Within r2SCAN-L, NbTaGe (I4/mmm) (remark: doubtful: it includes the strain energy of another functional's geometry) is found to have an E_f of -0.3 eV per atom.
Within DFT-PBEsol, CdAg2SiS3Te (No. 8) (biaxially strained by +2.4% in the (001) plane) is found to have a directionally averaged hole effective mass (harmonic mean) of 0.715 mₑ, a strain energy per atom of 4.039 meV atom⁻¹ and a mean in-plane normal stress in the tension-positive convention of 1.167 GPa.
AlPd6Ta (No. 123) (uniaxial strain ε = +1% along [001]) was studied in DFT-HSE06, where its electronic density of states near the Fermi level (within about 0.2 eV) equals 0.104 states/eV per atom.
Within DFT-PBEsol, AuPt4Hf5 (No. 123) is found to have a bulk modulus B0 of 186 GPa.
stannite Cu2ZnSiTe4 (I-42m) (+1.5% biaxial strain in the (110) plane) was studied in DFT-r2SCAN, where its strain energy per atom equals 3.970 meV atom⁻¹ and its mean in-plane normal stress in the tension-positive convention equals 1.611 GPa.
Within DFT-HSE06, MgPb3Se4 (No. 166) (uniaxial strain ε = +0.75% along [1-100]) is found to have a calculated bandgap energy of 0.8 eV.
FePSe (No. 14) (+1.5% axial strain along [001] at fixed cross-section) was studied in DFT-r2SCAN (remark: doubtful: the gap is so narrow that the bands may be inverted), where its directionally averaged hole effective mass (harmonic mean) equals 1.069 mₑ.
Within DFT-PBEsol, Na6BaAs (No. 166) is found to have an electronic density of states near the Fermi level (within about 0.2 eV) of 0.538 states/eV per atom.